Computed values

compound; symmetry; system; functional; remark; result
MgZnSe2; P-4m2, no. 115; Ag_i center, alloy with ordered site occupancies; hybrid DFT (HSE06); "a lower state may be missing; this method missed its lab check"; "highest thermodynamically stable charge state 1 e; minimum stable charge q_min 0.00 e"
isolated Sc atom on defective free-standing ML 1T-HfS2 (one V_S, upper S sublayer); -; -; rev-vdW-DF2 on r2SCAN+rVV10 geometries; "not checked against measurements; may not be converged"; "through-sheet diffusion barrier from above, starting at the landing site 2.08 eV; energy barrier for penetration through the sheet from below, measured from the landing site 2.17 eV"
Si-doped wurtzite Al0.75Sc0.25N with Si on 6.25% of cation sites and charge-compensating vacancies on 2.08% of cation sites; -; (0001) film, +1% biaxial strain, Al32Sc12Si3N48 SQS cell, homogeneous polarization switching via the h-BN-like structure; DFT (r2SCAN); not checked against measurements; "ferroelectric switching energy barrier 235.5 meV per formula unit; E_reversed − E_initial (dopants fixed in place) 0.0 meV per formula unit; spontaneous polarization Ps (half the switched charge along c) 111.4 μC/cm2"
BiSbTe3; P2/m, no. 10; Ge_Te center, ordered alloy, Wyckoff 2n, coordinated by 1 Sb and 2 Bi at an average distance of 3.04 Å, most favourable growth limit, chemical potentials relative to the elemental phases of 0 eV (Ge) and -0.22 eV (Te); r2SCAN+rVV10 with HSE06 band edges; "an unsure finite-size correction; not checked against measurements"; "formation energy E_f of the defect with charge 0 for a Fermi level at the top of the valence band 1.64 eV; formation energy E_f of the defect with charge -2 for a Fermi level at the top of the valence band 1.82 eV; ΔHf (EF = E_VBM + Eg/2) 1.21 eV"
amorphous In-Ga-Zn-O (In:Ga:Zn = 1:3:6); -; "O atom (of a hydroxyl; neighbours Ga at 1.93 Å (which has 4 O), Zn at 2.09 Å (4 O); H at 0.971 Å; 0.97 Å from the defect) at interstitial H (charge +1; as a hydroxyl; nearest metals Ga at 2.5 Å, Zn at 2.6 Å, In at 3.0 Å, Zn at 3.0 Å and Zn at 3.1 Å)"; LAK ΔSCF on r2SCAN geometries; "a learned potential made the glass; without the cell's charged background, about 0.2 eV higher per unit of positive charge"; core-electron binding energy shift ΔCEBE of O 1s from the O mean in the defect-free film 2.26 eV
O adsorbed on clean Ir(111), coverage 15.7 nm⁻²; -; reaction H2O(g) → O(surface) + H2(g), periodic surface cell, 0.76 nm² in area; r2SCAN+rVV10; "this method missed its lab check; a rebuilt layer, which a real surface needn't reach"; mean ΔE_rxn from zero up to this coverage 1.21 eV
HfZrO4; Pc, no. 7; V_Hf center, net spin moment: 1 μB for charge -1, 0 μB for charge -2; hybrid DFT (HSE06); such values missed their lab check; full width at half maximum of the emission band at 0 K for electron capture at charge -1 0.62 eV
clean Au(111); -; ordered monolayer of the phosphonic acid C11H26NO3P (R-PO(OH)2 → RPO3H* + ½ H2, R = 11-aminoundecyl), packing density 3.43 molecules/nm², 1 per supercell; optB88-vdW on rev-vdW-DF2 geometries; "this kind of calculation missed its lab check; such changes were mostly too negative; noisy by about 0.05 eV; without the herringbone reconstruction"; change in work function after coating (Δφ) -1.15 eV
SiOₓ (amorphous, x = 1.75, cell formula Si40O70); -; one NH3 molecule, at one cell's bottleneck, in a ring of 10 Si and 9 O atoms, centred 1.86 Å from the nearest atom of the undisturbed glass, closest contact H to O 2.09 Å; transition-state theory on r2SCAN+rVV10; "not checked against measurements; the glass is a bond-switching model; may hold only below about 10^3 Pa; a lower path may be missing; uncertain by an order of magnitude or more; a real film may be far more permeable"; log₁₀ gas permeability in mol·m/(m²·s·Pa), that cell, dilute limit, 25 °C -25.8
HCHO* → CH2* + O* on Rh(100); -; -; optB88-vdW//rev-vdW-DF2; the same calculation in rev-vdW-DF2 missed its lab check; "activation barrier relative to the adsorbed reactant 1.03 eV; transition-state energy referenced to the vapor-phase reactant -0.40 eV"
β-Si3N4(0001) with 6.0 NH2 and 6.0 NH per nm²; -; band of the Si-Cl stretch of Cl bonded to Si (one mode per cell) at the reacting site after the step N-H* + SiMe3Cl → N-SiMe2Cl* + CH4, 1.5 nm² cell; r2SCAN+rVV10; "the product may have lower forms; less sure, as it couples to atoms that were held"; portion of the band attributable to the stated motion 70 %
amorphous In-Ga-Zn-O (In:Ga:Zn = 2:3:1); -; "O atom (bonded to 1 In and 2 Ga; 3.01 Å from the defect) at an O vacancy (charge +2; the missing O was bonded to 4 In; nearest metals In at 2.2 Å, In at 2.4 Å, In at 2.6 Å, Ga at 2.7 Å and In at 2.8 Å)"; DFT (r2SCAN); "such values missed their lab check; a learned potential made the glass"; "¹⁷O quadrupole coupling constant (C_Q) 5.55 MHz; quadrupole asymmetry parameter η 0.26"
hydroxyl-terminated α-Al2O3(1-102) (4.1 terminal + 4.1 bridging OH per nm²); -; ordered monolayer of the aminosilane C8H21NSi (O-H* + R-SiMe2(NMe2) → O-SiMe2R* + HNMe2, R = butyl), packing density 2.74 molecules/nm², 2 per supercell; rev-vdW-DF2; this kind of calculation missed its lab check; d_SAM (top uncoated-surface atom to top adsorbate atom, excl. H) 5.9 Å
Si self-diffusion in bulk diamond-cubic Si; -; charge state q = 0; hybrid DFT (HSE06); "not checked against measurements; not relaxed in its magnetic state"; activation enthalpy of diffusion, including any defect formation enthalpy 4.50 eV
the aqueous oxidation of the Ge-H bond of Ge(SiH3)2(OH)-H (a cluster model of SiGe) by H2O2; -; 3 further explicit waters, etchant at 1 mol/L, multistep oxidation; ωB97M-V/SMD//B3LYP-D4; this method missed its lab check; "electronic energy change on forming the reactant complex from the isolated reactants -34.1 kJ mol⁻¹; electronic energy ΔE of transition state 1 (3 hydrogen transfers and Ge–O bond formation) referenced to the free reactants 54.8 kJ mol⁻¹; Eel(adduct intermediate) − Eel(separated reactants) 42.2 kJ mol⁻¹; ΔEel(separated reactants → product complex) -423.2 kJ mol⁻¹"
amorphous In-Ga-Zn oxide (In:Ga:Zn = 2:1:3); -; "In atom (neighbours O at 2.10, 2.14, 2.15 and 2.20 Å; H at 1.84 Å; nearest metal Zn at 3.00 Å; 1.84 Å from the defect) at interstitial H (charge -1; as H on metal; nearest metals In at 1.8 Å, Ga at 1.9 Å, Zn at 2.5 Å, Zn at 3.2 Å and In at 3.3 Å)"; HSE06 ΔSCF on r2SCAN geometries; "not checked against measurements; a learned potential made the glass; usually not the lowest form at this charge; includes a lasting rearrangement of the glass; without the cell's charged background, about 0.2 eV higher per unit of positive charge"; core-electron binding energy shift ΔCEBE of In 3d from the In mean in the defect-free film 0.01 eV
aqueous [In(C2H3O2)3(H2O)3]; -; "octahedral, singlet, ligand bound by 3 carboxyl O; ligand, in any protonation state: acetate"; ωB97M-V/SMD//B3LYP-D4 with 12 explicit outer waters; -; summed IAO partial charge of the outer waters -0.02 e
amorphous ternary oxide containing indium and zinc in a mole ratio of 1 to 5; -; "20 non-hydroxyl O atoms (those within 4 Å of the defect) at an O vacancy holding two H (charge +2; as one H on metal and a hydroxyl; the missing O was bonded to 4 Zn; nearest metals Zn at 1.9 Å, Zn at 2.0 Å, Zn at 2.2 Å, Zn at 2.4 Å and Zn at 2.7 Å)"; DFT (r2SCAN); "not checked against measurements; a learned potential made the glass; without the cell's charged background, about 0.2 eV higher per unit of positive charge"; average initial-state O 1s BE shift vs. the same atoms in the defect-free cell 0.09 eV
amorphous In-Ga-Zn-O (In:Ga:Zn = 1:4:1); -; O atom (bonded to 3 Ga and 2 Zn at 1.90 to 2.48 Å), pristine structure from quench run 4; HSE06 on r2SCAN geometries; "such values missed their lab check; a learned potential made the glass"; ¹⁷O quadrupole coupling constant (C_Q) 3.10 MHz
Re interstitial in a-W39Si23N38; -; relaxation started from the biggest holes in the network, averaged over sites; PBEsol on r2SCAN geometries; "not checked against measurements; a learned potential made the glass; the glass settled further at some sites"; heat of solution relative to bulk Re 0.54 eV
amorphous In-Ga oxide (In:Ga = 1:5); -; "O atom (bonded to 3 Ga; 3.76 Å from the defect) at interstitial H (charge -1; as H on metal; nearest metals Ga at 1.5 Å, In at 2.5 Å, Ga at 2.8 Å, Ga at 2.9 Å and Ga at 3.2 Å)"; DFT (r2SCAN); "such values missed their lab check; a learned potential made the glass; usually not the lowest form at this charge"; "¹⁷O quadrupole coupling constant (C_Q) 3.46 MHz; quadrupole asymmetry parameter η 0.77"
uncharged 180° wall between polar domains in SnS-structured monolayer GeSe; -; at -2% strain along the armchair axis with the other axis held, started on a row with an upper metal, two walls per 10 cells; DFT (PBEsol); "not checked against measurements; the walls overlap; the wall may be at a saddle, and functionals differ widely"; "σDW (negative if stripe domains are more stable) 15.32 meV/Å; maximum polar displacement within a domain as a fraction of the single-domain value 0.43"
α-AlF3(01-12) at its sixfold-coordinated site; -; reaction Al* + CH3CN(g) → Al(CH3CN)* at a top Al atom (originally bonded to 6 F), periodic surface cell, 1.92 nm² in area; HSE06-D3(BJ)//r2SCAN+rVV10; "not checked against measurements; a state may be metastable"; energy of reaction for ligand uptake -1.53 eV
bare Al(111); -; "surface Al atom (bonded to 8 Al, and to Ru of the adsorbate; 0.1 Å below the adsorbate-free surface's top heavy atom; one of 2 alike) beside the adsorbed product of the step RuCp2 → Ru(C5H5)* + C5H5*, coverage 0.91 per nm²"; r2SCAN ΔSCF on r2SCAN+rVV10 geometries; "its lab check passed, but had no case like this; the product may have lower forms"; "Al 2p3/2 core-level binding energy (CLBE, Fermi-level reference, aligned to one measured peak) 72.16 eV; aluminum 2p3/2 core-electron binding energy shift (ΔCEBE) from the same level in the substrate -0.49 eV; initial-state Al 2p3/2 chemical shift referenced to the substrate signal -0.60 eV; final-state contribution to the Al 2p3/2 core-level shift relative to the substrate peak 0.11 eV"
fluorinated bixbyite Y2O3(111), F areal density 3.1 × 10¹⁴ cm⁻²; -; ligand transfer F* + AlCl(CH3)2 → CH3* + AlFCl(CH3), which hands CH3 to a top Y atom (originally bonded to 3 O and 3 F), periodic surface cell, 1.94 nm² in area; rev-vdW-DF2//r2SCAN+rVV10; "not checked against measurements; the reagent may bind far more strongly at the surface's O"; pre-reaction adsorption energy, negative for a bound state -2.02 eV
(001)-oriented polar orthorhombic HfO2 (space group Pca2_1) between short-circuited titanium-terminated TiN(111) electrodes; -; 8 cation planes thick, rock-salt TiN strained to fit the film, abrupt single-domain model, polarization counted from cubic fluorite, with 1 O removed for each outermost cation at its top interface, polarized away from the top interface; r2SCAN+rVV10; not checked against measurements; Ez in the film (+z along the out-of-plane polarization) -0.4 MV/cm
lone zirconium atom on a free-standing one-layer GaS membrane with one missing S atom in the top face; -; -; r2SCAN+rVV10; "this method missed its lab check; a lower state that displaces an atom of the sheet isn't counted"; "Eb at the lowest-energy site, relative to the free atom (positive = bound) 4.80 eV; relative energy of the deepest site (zero: Zr atom in its bulk) 1.16 eV; most favourable site energy, adatom on the perfect sheet taken as zero -1.79 eV"
gas-phase ligand exchange between SiCl(CH2CH3)2(CH3) and Zn(C2H5)2 to form SiCl(CH2CH3)3 and Zn(C2H5)(CH3); -; -; ωB97X-D3(BJ); -; "ΔS_rxn at 298 K and 1 bar -7.9 J/(mol K); ZPE correction to ΔH_rxn -0.4 kJ mol⁻¹"
[La(C4H5O6)(H2O)7]2+ (solvent: water); -; "square antiprismatic, singlet, ligand bound by 1 carboxyl O, protonated at alcohol O ×2 and carboxyl O; ligand, in any protonation state: L-tartrate"; B3LYP-D4/C-PCM with no outer waters; -; "O–H bond length for the most positively charged H 0.970 Å; vibrational zero-point energy 717.9 kJ mol⁻¹; CN(La) 8"
bare RuAl(110); -; "C atom (bonded to 3 H and Si; one of 3 alike) of intact adsorbed SiMe3(NMe2), coverage 1.00 per nm²"; r2SCAN ΔSCF on r2SCAN+rVV10 geometries; "not checked against measurements; the hole is probably overscreened in this small cell; a charge-transfer final state, so the main line may lie higher"; core-level C 1s binding-energy shift (relative to C bonded to 3 H and Si in gaseous SiMe3(NMe2), after adding the adsorbate-free surface's work function) 0.24 eV
IrO2; P42/mnm; K on Ir's site, rich limits set by the pure elements or spontaneous vacancies, ignoring other compounds; RPBE on r2SCAN geometries; not checked against measurements; "K impurity formation energy in the Ir-rich limit, referenced to bulk K 2.08 eV; K impurity formation energy in the O-rich limit, referenced to bulk K 0.25 eV"
GaSb:C (F-43m, N_C = 2.7×10²⁰ cm⁻³, 1.56% of Sb sites); -; neutral dopant repeated periodically, cell clamped at the dopant-free r2SCAN+rVV10 lattice, SO coupling ignored; LAK on r2SCAN geometries; the same calculation in HSE06 missed its lab check; calculated energy gap change due to doping, between the band edges of host character -0.116 eV